Simulation summary

Task: estimate the LDA result for Co5 Fe2 Ni1 (I4/mmm, no. 139) (-2% strain applied along the [001] axis).
Answer: volume 10.1 Å³/atom

Q: What does PBEsol give for Co2 In1 Ni2 U1 (Pm, no. 6)?
A: The volume is 13.6 Å³/atom.